DFT results

crystal & case & method & remark & barrier to permeation (highest point of the easiest path through the glass, relative to the free gas) [eV] & barrier to diffusion (highest point of the easiest path through the glass, relative to the lowest site) [eV] & zero-point correction to the barrier to permeation [eV] \\
\hline
Al3O3N glass & one triplet O2 molecule, diffusion bottleneck in a single cell, its center 1.08 Å from the closest atom of the guest-free glass, closest contact d(O–Al) = 2.01 Å & r²SCAN+rVV10 & not checked against measurements; a learned potential made the glass; bonds of the glass change; the search can miss sites where the gas takes an electron or reacts; for the intact gas, which may also react with the glass; the gas is partly an ion, which semilocal DFT favours; some of the gas's spin passes to the glass; the barrier is only a lower bound for its path & 3.52 & 1.75 & 0.05 \\